compound, symmetry, case, theory, remark, result
tetragonal BrClCs2I4Sn, No. 107, -, DFT-PBEsol, doubtful: the gap is so narrow that the bands may be inverted, hole mass (harmonic mean over directions) 0.710 m_e
monoclinic yttrium scandium indium nitride Y2Sc2InN5, No. 12, -, DFT-PBEsol, -, hole mass (harmonic mean over directions) 0.561 m_e; shear modulus (Hill average) 119.5 GPa; Young's modulus (Hill average) 294.4 GPa; Poisson's ratio (Hill average) 0.232; longitudinal speed of sound in a polycrystal 7.610 km/s
tetragonal AlBrCl5Cs2In, No. 107, -, DFT-PBE, doubtful, hole mass (harmonic mean over directions) 1.116 m_e
monoclinic hafnium tin sulfide Hf2SnS6, No. 12, "2D slab, 1L", DFT (LDA), -, hole mass (harmonic mean over directions) 0.328 m_e
triclinic Br3Cl5HfZr, No. 1, -, rVV10, doubtful, hole mass (harmonic mean over directions) 3.052 m_e
ScCu2InO4, C2/m, -, DFT-PBEsol, doubtful, hole mass (harmonic mean over directions) 3.303 m_e
monoclinic S11Sb8Se, No. 6, -, PBE+D3(BJ), -, hole mass (harmonic mean over directions) 1.020 m_e; energy of mixing from Sb2Se3 and Sb2S3 in the Pnma structure 1.009 meV/atom
trigonal K3NaO8SeTe, No. 156, -, r²SCAN+rVV10, doubtful, hole mass (harmonic mean over directions) 3.437 m_e
ilmenite-type MgSnO3, R-3, -, DFT (LDA), -, hole mass (harmonic mean over directions) 1.777 m_e
triclinic GeO8SiSnTi, No. 1, -, DFT-r2SCAN, doubtful: two programs disagree under PBEsol, hole mass (harmonic mean over directions) 3.642 m_e
trigonal C5Si6Sn, No. 157, -, DFT-r2SCAN, -, hole mass (harmonic mean over directions) 0.474 m_e; highest zone-centre vibration of the computed cell 873.7 cm⁻¹; energy of mixing from SiSn and SiC in the P-6m2 structure 233.6 meV/atom
Mg2Zn2Sn3GeO12, R3, -, DFT-PBE, doubtful, hole mass (harmonic mean over directions) 2.378 m_e
Pb4Sn2S4TeSe, Amm2, -, DFT (LDA), -, hole mass (harmonic mean over directions) 0.719 m_e
trigonal molybdenum tungsten oxide Mo2WO9, No. 164, -, DFT-r2SCAN, doubtful, hole mass (harmonic mean over directions) 1.671 m_e
orthorhombic Ag4Cs3KTe8Ti2, No. 38, -, DFT-PBEsol, doubtful, hole mass (harmonic mean over directions) 0.425 m_e
monoclinic FeMnO8S2, No. 12, -, DFT-PBE, doubtful, hole mass (harmonic mean over directions) 6.315 m_e
Hf3ZrS5Se3, Pm, "sheet, 2 layers", r²SCAN+D3(BJ), -, hole mass (harmonic mean over directions) 0.227 m_e
β-quartz silica, -, -, DFT (LDA), doubtful, hole mass (harmonic mean over directions) 2.914 m_e
tetragonal GeO8SiZr2, No. 82, -, DFT-PBE, -, hole mass (harmonic mean over directions) 1.586 m_e
B2GaAl2P5, R3m, -, r²SCAN+rVV10, -, hole mass (harmonic mean over directions) 0.324 m_e
orthorhombic AsBiI2S2, No. 26, -, PBE+D3(BJ), -, hole mass (harmonic mean over directions) 0.647 m_e
hexagonal tungsten disulfide (WS2), No. 194, "2D slab, 2L", DFT-PBE, -, hole mass (harmonic mean over directions) 0.824 m_e
β-gallium selenide, -, "2D slab, 1L", PBE+D3(BJ), -, hole mass (harmonic mean over directions) 3.019 m_e
rhombohedral BiLi4Nb2O12Ta, No. 146, -, revPBE, doubtful, hole mass (harmonic mean over directions) 2.351 m_e
cubic potassium rubidium hafnium chloride KRbHfCl6, No. 216, -, DFT-r2SCAN, doubtful, hole mass (harmonic mean over directions) 1.557 m_e
tetragonal thallium aluminum indium selenide Tl2AlInSe4, No. 121, -, DFT-PBEsol, -, hole mass (harmonic mean over directions) 0.453 m_e; shear modulus (Hill average) 15.35 GPa; Young's modulus (Hill average) 39.73 GPa; highest zone-centre vibration of the computed cell 347.3 cm⁻¹; Poisson's ratio (Hill average) 0.294; longitudinal speed of sound in a polycrystal 2.765 km/s
tetragonal FISr, No. 129, -, DFT (LDA), -, hole mass (harmonic mean over directions) 0.825 m_e
triclinic zinc cadmium tungsten nitride ZnCd5W2N8, No. 1, -, DFT-r2SCAN, -, hole mass (harmonic mean over directions) 1.289 m_e; energy of mixing from Zn3WN4 and Cd3WN4 in the Pmn21 structure 4.978 meV/atom
monoclinic cadmium indium gallium sulfide Cd2In3GaS8, No. 5, -, DFT (LDA), -, hole mass (harmonic mean over directions) 0.452 m_e
rhombohedral LiNaNbO6Ta, No. 146, -, DFT-PBEsol, doubtful, hole mass (harmonic mean over directions) 2.221 m_e
tetragonal BrClLi2, No. 123, -, DFT-PBE, doubtful, hole mass (harmonic mean over directions) 1.182 m_e
triclinic GeLi4N4O4Sn3, No. 1, -, PBE+D3, -, hole mass (harmonic mean over directions) 0.833 m_e